{"formula": "HfO2", "sg": "Pca21", "case": "Y substitutional on Hf (Y_Hf), charge +1, spin 1, about C1 symmetry, nucleus: Y with 7 O at 2.14 to 2.41 Å, part of the defect, 4.63 Å from the atom with the most spin", "xc": "DD-PBE0 on HSE06 geometries", "remark": "a lower, rearranged state exists; the defect's images may have set the spin's place; the electron may be partly the host's own", "net spin on the atom (in its Voronoi cell) [electrons]": 0.003}